Formula  Case  Theory  Remark  Result
amorphous oxide with a metal composition of In:Ga:Zn = 2:3:1  O atom (neighbours Ga at 1.84 Å (which has 4 O), In at 2.10 Å (5 O), In at 2.18 Å (6 O)), defect-free, quenched sample 8  DFT-r2SCAN  not checked against measurements; a learned potential made the glass  initial-state O 1s core-level shift (CLS) from the mean O binding energy in the defect-free film -0.38 eV
amorphous ternary oxide containing indium and zinc in a mole ratio of 2 to 1  O atom (bonded to 3 In and 1 Zn; 3.59 Å from the defect) at an O vacancy holding two H (charge +2; as one H on metal and a hydroxyl; the missing O was bonded to 4 In; nearest metals In at 2.1 Å, In at 2.3 Å, In at 2.3 Å, In at 2.7 Å and Zn at 3.7 Å)  DFT-r2SCAN  not checked against measurements; a learned potential made the glass; without the cell's charged background, about 0.2 eV higher per unit of positive charge; with the core hole its sign may differ  initial-state O 1s core-level shift (CLS) from the mean O binding energy in the defect-free film 0.22 eV; initial-state O 1s core-level binding energy shift relative to the same atom in the defect-free structure 0.01 eV
amorphous In-Ga-Zn oxide (In:Ga:Zn = 2:1:1)  O atom (bonded to 2 In, 1 Ga and 1 Zn; to 3 In without the defect; 2.45 Å from the defect) at interstitial H (charge -1; as H on metal; nearest metals In at 1.8 Å, In at 1.9 Å, Zn at 2.7 Å, Zn at 3.0 Å and In at 3.2 Å)  DFT-r2SCAN  not checked against measurements; a learned potential made the glass; usually not the lowest form at this charge; without the cell's charged background, about 0.2 eV higher per unit of positive charge; with the core hole its sign may differ  initial-state O 1s core-level shift (CLS) from the mean O binding energy in the defect-free film -0.30 eV; initial-state O 1s core-level binding energy shift relative to the same atom in the defect-free structure 0.30 eV
amorphous oxide with a metal composition of In:Ga:Zn = 5:1:3  O atom (bonded to 3 In and 1 Zn; 3.05 Å from the defect) at interstitial H (charge -1; as a hydroxyl; nearest metals Zn at 2.4 Å, Zn at 2.5 Å, In at 2.7 Å, In at 3.0 Å and Zn at 3.1 Å)  DFT-r2SCAN  not checked against measurements; a learned potential made the glass; it may ionize in a larger cell; metals trap two of the electrons, and in HSE06 such forms are almost never as stable as charge +1; without the cell's charged background, about 0.2 eV higher per unit of positive charge; with the core hole its sign may differ  initial-state O 1s core-level shift (CLS) from the mean O binding energy in the defect-free film -0.37 eV; initial-state O 1s core-level binding energy shift relative to the same atom in the defect-free structure -0.26 eV